HSE06@PBE predicts that In2Ga3YN6 (P3m1) (-0.75% biaxial strain in the (0001) plane) has a calculated bandgap energy of 1.6 eV. r2SCAN meta-GGA predicts that ordered WSe0.75Te1.25 (Pm) has a calculated bandgap energy of 0.0 eV.